DFT results

Task: estimate the r²SCAN+rVV10 result for a free-standing HfO2 slab (parent phase: polar orthorhombic Pca21, orientation: (011), cation layers: 8) (bare slab, polar direction along c) (remark: not checked against measurements; it may have no barrier to the lower form; only metastable).
Answer: effective coordination number in cation layer 1, counted from the positively polarized surface 5.3, effective coordination number in cation layer 2, counted from the positively polarized surface 6.7, effective coordination number in cation layer 3, counted from the positively polarized surface 6.3, effective coordination number in cation layer 4, counted from the positively polarized surface 6.3, effective coordination number in cation layer 5, counted from the positively polarized surface 6.6 and effective coordination number in cation layer 6, counted from the positively polarized surface 6.8

Q: What does r²SCAN+rVV10 give for a free-standing Hf0.5Zr0.5O2 slab (parent phase: polar orthorhombic Pca21, orientation: (010), cation layers: 6) (polarization along c, alternating Hf/Zr cation planes, 1×2 cell, bare surfaces) (remark: not checked against measurements; it may have no barrier to the lower form; only metastable)?
A: The ECoN in cation layer 1 (numbered from the side with the higher vacuum level) is 5.1, the ECoN in cation layer 2 (numbered from the side with the higher vacuum level) is 6.5, the ECoN in cation layer 3 (numbered from the side with the higher vacuum level) is 6.8, the ECoN in cation layer 4 (numbered from the side with the higher vacuum level) is 6.7, the ECoN in cation layer 5 (numbered from the side with the higher vacuum level) is 6.8 and the ECoN in cation layer 6 (numbered from the side with the higher vacuum level) is 5.4.